Simulation summary

DFT (r2SCAN) predicts that Ge at the Σ11 (113)[1-10] symmetric tilt grain boundary in fcc Ir (substituting on the most compressed Ir site, one solute atom per 0.86 nm²) (remark: this method missed its lab check) has a segregation energy from a substitutional site in bulk Ir (negative if bound) of -0.01 eV.
DFT-PBEsol gives Ta at the Ir/TiN coincidence phase boundary with (111) planes facing each other and N-terminated TiN (one solute atom per 1.02 nm², with TiN strained 0.8% and 0.8% to fit a 16:13 surface-cell match at 13.9° rotation) (remark: not checked against measurements; an idealized interface, with no sites tried inside the TiN) a segregation energy from a substitutional site in bulk Ir (negative if bound) (most stable site) of -1.75 eV.